DFT results

## ScPaV2O8 (#82)
r²SCAN shifted to the HSE06 gap results
refractive index at long wavelengths: 2.42
electronic permittivity: 5.84
refractive index at 589 nm: 2.71
birefringence at long wavelengths: 0.037
birefringence at 589 nm: 0.064
onset of direct absorption at 1 per μm: 2.34 eV

## Fr2AmO4 (#139)
r²SCAN shifted to the HSE06 gap results
refractive index at long wavelengths: 2.19
electronic permittivity: 4.78
refractive index at 589 nm: 2.70
birefringence at long wavelengths: 0.316
birefringence at 589 nm: 1.464
onset of direct absorption at 1 per μm: 1.82 eV

## K6SrBr8 (#225)
r²SCAN+rVV10 shifted to the HSE06 gap results
refractive index at long wavelengths: 1.61
electronic permittivity: 2.58
refractive index at 589 nm: 1.63
Abbe number: 38
onset of direct absorption at 1 per μm: 5.79 eV
theoretical onset above band gap: 0.01 eV

## BaSrCa2Cl8 (#10)
r²SCAN+rVV10 shifted to the HSE06 gap results
refractive index at long wavelengths: 1.65
electronic permittivity: 2.72
refractive index at 589 nm: 1.67
birefringence at long wavelengths: 0.028
birefringence at 589 nm: 0.030
Abbe number: 46

## glaserite-type K3Na(SeO4)2
r²SCAN shifted to the HSE06 gap results
refractive index at long wavelengths: 1.60
electronic permittivity: 2.57
refractive index at 589 nm: 1.62
birefringence at long wavelengths: 0.022
birefringence at 589 nm: 0.023
Abbe number: 60

## Li2CoCrS4 (#12)
r²SCAN shifted to the HSE06 gap results
refractive index at long wavelengths: 2.93
electronic permittivity: 8.57
refractive index at 589 nm: 3.67
birefringence at long wavelengths: 0.338
birefringence at 589 nm: 0.691
onset of direct absorption at 1 per μm: 2.09 eV

## BaAs2P (C2/m)
r²SCAN+rVV10 shifted to the HSE06 gap results
refractive index at long wavelengths: 3.17
electronic permittivity: 10.1
refractive index at 589 nm: 3.66
birefringence at long wavelengths: 0.258
birefringence at 589 nm: 0.431
onset of direct absorption at 1 per μm: 1.61 eV

## Ba3PbCl4F4 (#99)
r²SCAN shifted to the HSE06 gap results
refractive index at long wavelengths: 1.79
electronic permittivity: 3.19
refractive index at 589 nm: 1.82
birefringence at long wavelengths: 0.021
birefringence at 589 nm: 0.023
Abbe number: 39

## (H3O)HSO4 (#19)
r²SCAN+rVV10 shifted to the HSE06 gap results
refractive index at long wavelengths: 1.55
electronic permittivity: 2.41
refractive index at 589 nm: 1.56
birefringence at long wavelengths: 0.053
birefringence at 589 nm: 0.054
Abbe number: 92

## LaY7O12 (#24)
r²SCAN shifted to the HSE06 gap results
refractive index at long wavelengths: 1.90
electronic permittivity: 3.60
refractive index at 589 nm: 1.93
birefringence at long wavelengths: 0.005
birefringence at 589 nm: 0.005
Abbe number: 43

## Ra2PuTiO6 (#225)
r²SCAN shifted to the HSE06 gap results
refractive index at long wavelengths: 2.13
electronic permittivity: 4.55
refractive index at 589 nm: 2.19
Abbe number: 26
onset of direct absorption at 1 per μm: 3.61 eV
theoretical onset above band gap: 0.17 eV

## RbNaPoCl6 (P312)
r²SCAN+rVV10 shifted to the HSE06 gap results
refractive index at long wavelengths: 1.82
electronic permittivity: 3.31
refractive index at 589 nm: 1.88
birefringence at long wavelengths: 0.004
birefringence at 589 nm: 0.005
Abbe number: 18

## Ba4TeSeS2 (#10)
r²SCAN+rVV10 shifted to the HSE06 gap results
refractive index at long wavelengths: 2.20
electronic permittivity: 4.85
refractive index at 589 nm: 2.35
birefringence at long wavelengths: 0.006
birefringence at 589 nm: 0.008
onset of direct absorption at 1 per μm: 2.84 eV

## K2NiMo2O8 (Cmce)
r²SCAN+U shifted to the HSE06 gap results
refractive index at long wavelengths: 1.84
electronic permittivity: 3.40
refractive index at 589 nm: 1.89
birefringence at long wavelengths: 0.016
birefringence at 589 nm: 0.017
Abbe number: 28

## Ba2AgAlS4 (#14)
r²SCAN+rVV10 shifted to the HSE06 gap results
refractive index at long wavelengths: 2.24
electronic permittivity: 5.03
refractive index at 589 nm: 2.34
birefringence at long wavelengths: 0.087
birefringence at 589 nm: 0.103
Abbe number: 18

## TlNpO3(TeO3) (P1)
r²SCAN shifted to the HSE06 gap results
refractive index at long wavelengths: 2.04
electronic permittivity: 4.16
refractive index at 589 nm: 2.13
birefringence at long wavelengths: 0.255
birefringence at 589 nm: 0.315
onset of direct absorption at 1 per μm: 2.70 eV